Within DFT-HSE06, Ti3Si5C8 (space group #156) (remark: doubtful: it includes the strain energy of another functional's geometry) is found to have a formation energy from the elements of -0.20 eV per atom.
Within DFT (LDA), Tl2NbBr4I2 (space group #139) (remark: doubtful: it includes the strain energy of another functional's geometry) is found to have a formation energy from the elements of -0.97 eV per atom.
W4BC (space group #13) was studied in DFT-r2SCAN, where its formation energy from the elements equals -0.07 eV per atom.
Measurements on Cu2ZnSnSe4 (I-4) find a formation enthalpy of -391.91 kJ/mol (298 K, calorimetry from elements). kesterite Cu2ZnSnSe4 (space group I-4) was studied in DFT-HSE06, where its formation energy from the elements equals -0.53 eV per atom.
Within MS-PBEl, Si5Ge6C (space group #156) is found to have a formation energy from the elements of 0.23 eV per atom.
SnTeSe4 (space group #12) was studied in RPA@r2SCAN, where its formation energy from the elements equals -0.18 eV per atom.
LaAlB2O6 (space group #148) was studied in MACE-MPA-0 (machine-learned potential), where its formation energy from the elements equals -3.07 eV per atom.
In the lab, ZrN (fcc metal lattice, Fm-3m) shows a formation enthalpy of -365.3 kJ/mol (298 K). ZrN (zirconium nitride) (space group #189) was studied in SCAN (remark: doubtful: it includes the strain energy of another functional's geometry), where its formation energy from the elements equals -1.69 eV per atom.
Within PET-OMat-S (machine-learned potential), Sc2Ni4SiGeC2 (space group #38) is found to have a formation energy from the elements of -0.45 eV per atom.
Within DFT-r2SCAN, Y6Cu4AgAu (space group #139) is found to have a formation energy from the elements of -0.37 eV per atom.
Within mBEEF, BaPb2Sc4O9 (space group #166) is found to have a formation energy from the elements of -3.01 eV per atom.
ZrTaBSn (space group P3m1) was studied in DFT-PBEsol, where its formation energy from the elements equals -0.56 eV per atom.
Experiment gives PtO2 (phase not stated) a formation enthalpy of -134 kJ/mol (298 K). PtO2 (platinum dioxide) (space group #205) was studied in MACE-MPA-0 (machine-learned potential), where its formation energy from the elements equals -0.56 eV per atom.
Co3Mn2Ru2Ni (space group #115) was studied in PET-OMat-S (machine-learned potential), where its formation energy from the elements equals 0.05 eV per atom.
Within SCAN, In5GaAs4Sb2 (space group #25) (remark: doubtful: it includes the strain energy of another functional's geometry) is found to have a formation energy from the elements of -0.25 eV per atom.
Mg2Zn3S3Te2 (space group #160) was studied in DFT-PBEsol, where its formation energy from the elements equals -0.84 eV per atom.